crystal  space group  case  method  remark  result
InGaZnO4 (IGZO)  P2/m, monoclinic  (Li_Zn–H_i) defect complex, row-ordered Ga/Zn, q = +1, S = 1/2, approximately C1 symmetry  DD-PBE0 on HSE06 geometries  -  sum of Ga atomic spin populations -0.02 electrons; sum of H atomic spin populations 0.00 electrons; sum of In atomic spin populations 0.00 electrons; sum of Li atomic spin populations -0.01 electrons; sum of O atomic spin populations 1.02 electrons; sum of Zn atomic spin populations 0.01 electrons
a-Al2O3 (7.2 OH/nm²)  -  O atom (bonded to O and Al of the surface) of reacted atomic O (turned into HO2 (with OH from the slab, on Al)), coverage = 0.90/nm2  r²SCAN ΔSCF on r²SCAN+rVV10 geometries  not checked against measurements; one small patch, and a learned potential made the glass; the surface is metastable, as it has a lower form; other products may be lower; less sure, as electrons probably drifted into a level that the hole pulls down  ΔBE(O 1s) vs. gas-phase H2O (reference O bonded to 2 H) -2.57 eV; final-state component ΔE_final of the O 1s shift from O bonded to 2 H in H2O gas -2.56 eV
pyridine adsorbed on fluorinated wurtzite ZnO(10-10), with 11.9 F per nm²  -  intact molecule, surface coverage 0.75 nm^-2  RPBE-D3//r²SCAN+rVV10  not checked against measurements; the surface is metastable, as it has a lower form; a bond of the surface opens  E_ad (negative values indicate attraction to the surface) -1.39 eV
gas-phase reaction Al(NEtMe)3 → Al(NHMe)(NEtMe)2 + C2H4  -  -  transition-state theory on ωB97M-V//PBE0-D3(BJ)  not checked against measurements  log10 of the high-pressure-limit rate constant in s⁻¹ at 200 °C -18.1; log10 of the high-pressure-limit rate constant in s⁻¹ at 300 °C -12.6; log10 of the high-pressure-limit rate constant in s⁻¹ at 400 °C -8.7
amorphous MoO3 with 4.1 OH per nm² (a model of molybdenum's native oxide), carrying the product of Mo(CO)6 → Mo(CO)5* + CO  -  reaction Mo(CO)5* + H2 → Mo(CO)4(H2)* + CO, 1.46 nm² cell, gas at 10 Pa  transition-state theory on optB88-vdW//r²SCAN+rVV10  not checked against measurements; from a constrained structure, not a true saddle; its electronic state is in doubt; one patch of a glass that a learned potential made; the precursor's own reaction is doubtful; with estimated vibrations  lg(r_net / s⁻¹) per site, competing pathways excluded, T = 150 °C -12.2; lg(r_net / s⁻¹) per site, competing pathways excluded, T = 250 °C -9.2; lg(r_net / s⁻¹) per site, competing pathways excluded, T = 350 °C -7.0; lg(r_net / s⁻¹) per site, competing pathways excluded, T = 450 °C -5.5
a-HfO2 (6.7 OH/nm²)  -  (cyclopentadienyl)tris(dimethylamido)hafnium adsorbed on a full inhibitor layer of bis(dimethylamino)dimethylsilane (bound by SiMe2(NMe2)2 + H* → SiC4H12N* + C2H7N; 1.7 per nm²), less one molecule per cell,, 1.19 nm² periodic slab model  r²SCAN+rVV10  one patch of a glass that a learned potential made  shortest N–H distance between the molecule and the surface (N in the molecule, H in the surface) 2.09 angstrom; height of the precursor Hf atom above the topmost heavy atom of the undisturbed layer -1.0 angstrom; net Bader charge of the adsorbed molecule 0.02 e
bare Cu(111) surface  -  reaction MeSO3H → CH3O3S* + H* (by C-H scission; MeSO3H = methanesulfonic acid), 0.88 nm² surface unit cell, gas-phase pressure of 10 Pa  transition-state theory on rev-vdW-DF2//r²SCAN+rVV10  this method missed its lab check on sticking probabilities; assumes that the H is carried off; with estimated vibrations  lg(r_net / s⁻¹) per site, competing pathways excluded, T = 150 °C -10.6; lg(r_net / s⁻¹) per site, competing pathways excluded, T = 250 °C -8.5; lg(r_net / s⁻¹) per site, competing pathways excluded, T = 350 °C -7.1; lg(r_net / s⁻¹) per site, competing pathways excluded, T = 450 °C -6.1
Hf(OEt)4 adsorbed on β-Si3N4(0001) with 6.0 NH2 and 6.0 NH per nm²  -  intact molecule, surface coverage 0.67 nm^-2  r²SCAN+rVV10  -  shortest adsorbate–surface Hf–N distance 2.35 angstrom; d_min(H···O) for N-H···O hydrogen bonds donated by the surface 2.02 angstrom; largest Δr(Hf–O) upon adsorption 0.078 angstrom; largest Δr(C–O) upon adsorption 0.014 angstrom
a-In–Ga–Zn–O with cation ratio In:Ga:Zn = 1:1:2  -  O atom (of a hydroxyl; neighbours Ga at 1.91 Å (which has 4 O), Zn at 2.00 Å (4 O); H at 0.968 Å; 0.97 Å from the defect) at interstitial H (charge +1; as a hydroxyl; nearest metals Ga at 2.4 Å, Zn at 2.5 Å, Ga at 3.2 Å, In at 3.3 Å and In at 3.6 Å)  DFT-r2SCAN  such values missed their lab check; a learned potential made the glass; the sign means little, as η is near 1  C_Q(¹⁷O) 6.51 MHz; asymmetry parameter of the nuclear quadrupole interaction 0.97
gaseous [GaH2(NEt2)]2  -  -  PBE0-D3(BJ)  -  electric dipole moment 0.01 D; ε_HOMO -6.98 eV; theoretical H-L gap 6.79 eV; E_ZPE 813.3 kJ mol⁻¹; standard molar entropy at 298 K 550 J/(mol K); harmonic wavenumber of the strongest infrared band 706 cm^-1
splitting of surface-bound NO into adsorbed nitrogen and oxygen atoms on W(110)  -  -  RPBE//rev-vdW-DF2  the saddle has no imaginary mode on a rigid slab; the saddle is mainly another motion than the bond's breaking  activation energy (E_a) relative to the adsorbed reactant state 0.02 eV
cubic diamond (carbon)  -  H_i defect, μ_tot(q = +1) = 0 μB, μ_tot(q = 0) = 1 μB  HISS  such values missed their lab check  luminescence band width at 0 K for capture of an electron by the defect with charge +1 0.94 eV
hydroxylated MgO(111) surface with 13.1 bridging OH groups per nm²  -  Si atom (bonded to 4 Cl, and to O of the surface) of intact adsorbed SiCl4, coverage = 1.09/nm2  PBEsol ΔSCF on r²SCAN+rVV10 geometries  its lab check passed, but had no case like this; a bond of the surface opens  Si 2p3/2 XPS binding energy referred to the vacuum level of the surface before adsorption and calibrated to a single measured peak 106.12 eV
strained Si0.75Ge0.25(001)-(2×1):H, lattice-matched in plane to Si (strain −1.0%)  -  reaction SiH4(g) + H* → SiH3* + H2(g) (exchange with a surface group; the molecule's Si atom gives one of its own H atoms to the leaving group, and takes the surface's) at a surface Si atom, 2.36 nm² simulation cell  r²SCAN+rVV10  not checked against measurements; one random arrangement of the alloy  activation energy from the adsorbed state 2.36 eV; energy of the transition state above the separated reactants 2.16 eV; reverse barrier from the adsorbed products 2.35 eV; overall kinetic barrier for reaction and desorption (largest cumulative climb between any state and a later one) 2.36 eV
gaseous TaMe3⁺  -  doublet, cation of: trimethyltantalum  ωB97X-D3(BJ)  -  Ta–C distance (center to ligand) 2.069 angstrom; carbon–tantalum–carbon angle 113 deg
gaseous MoHCl  -  name: chlorohydridomolybdenum  ωB97M-V without VV10//ωB97X-D3(BJ)  not checked against measurements  rotationally averaged electronic polarisability in the static limit 9.40 Å^3